Simulation summary

AlGa₂InO₆ (space group #8) by hybrid DFT (HSE06) -> calculated VBM–CBM gap 4.00 eV
orthorhombic BTO, +2.4% biaxial strain in the (100) plane by DFT (PBEsol) -> strain energy per atom 6.340 meV atom⁻¹, mean biaxial stress (tension positive) 3.291 GPa
Fe₂RuLaO₆ (space group #146) by PET-OMat-S (machine-learned potential) -> minimum optical phonon frequency ω_min at the Γ point (imaginary modes negative) 84.27 1/cm
Zn₆CdSe₂Te₅ (space group #160) by Stillinger-Weber (force field) (remark: without LO-TO splitting) -> highest phonon wavenumber at q = 0 (without LO–TO splitting) 305 1/cm